Simulation summary

NiGa2TeO6 [C2/c]
functional: r2SCAN+U
effective electron mass in the b direction: 2.2 mₑ
effective electron mass at 24° to the [10−1] direction: 2.4 mₑ
effective electron mass at 12° to the [101] direction: 2.7 mₑ